Calculated properties

Calculations on an arsenic substitutional on zinc in GaInZnO4 (space group #160) (ordered model, q = +3, n_def = 1×10²⁰ cm⁻³, without phonon-carrier scattering) with HSE06 (partly with r2SCAN force constants) + T-matrix and Boltzmann transport (remark: the same calculation in r2SCAN missed its lab check on dopants that give free carriers; the real, disordered material conducts heat much less well) yield an average phonon-defect scattering rate at 1.5 THz due to the mass difference only of 0.012 ns⁻¹ and an average phonon-defect scattering rate at 4 THz due to the mass difference only of 3.3 ns⁻¹.
Calculations on a carbon substitutional on oxygen in beta-Ga2O3 (threefold O site bonded to two tetrahedral Ga, defect charge -1, 1 unpaired electron, 1×10²⁰ cm⁻³ defects, no phonon scattering by free carriers) with PBEsol (partly with r2SCAN force constants) + T-matrix and Boltzmann transport (remark: the same calculation in r2SCAN missed its lab check on dopants that give free carriers; leaves out scattering by the defect's spin or reorientation) yield an average phonon-defect scattering rate at 1.5 THz due to the mass difference only of 0.0013 ns⁻¹, an average phonon-defect scattering rate at 2 THz due to the mass difference only of 0.0049 ns⁻¹, an average phonon-defect scattering rate at 3 THz due to the mass difference only of 0.029 ns⁻¹, an average phonon-defect scattering rate at 4 THz due to the mass difference only of 0.082 ns⁻¹ and an average phonon-defect scattering rate at 6 THz due to the mass difference only of 4.7 ns⁻¹.